At the HSE level, Y3AlO6 [Cmc21] shows a calculated least direct gap of 6.22 eV and a calculated band gap with spin-orbit coupling of 6.07 eV. According to r²SCAN, Ga2Cd4O7 [No. 194] has a density of 6.57 g/cm³, an energy above competing phases of 177 meV/atom and a cohesive energy of 3.70 eV/atom. At the r²SCANh level, BeCu2GeS4 [No. 82] shows a formation energy of -0.7 eV/atom. At the r²SCAN level, rock-salt SnAs [Fm-3m] shows a volume of 24 Å³/atom. According to HSE, WNa5O4N [No. 36] has a calculated least direct gap of 4.82 eV. According to r²SCAN, Ni4Cu3NdO12 [No. 204] has a volume of 9 Å³/atom. According to HSE, Li4Sn3O8 [R-3m] has a volume of 11 Å³/atom. At the r²SCAN+U level, Mo2Gd2O7 [No. 88] shows a formation energy of -2.9 eV/atom.